First-principles data

formula & space group & theory & volume [Å³ per atom] \\
\hline
ScMn$_{7}$Co$_{16}$Si$_{8}$ (scandium manganese cobalt silicide) & Fm$\bar{3}$m & r2SCAN & 11.1 \\
intermetallic Ti$_{3}$OsIr & C2/m & r2SCAN & 14.9 \\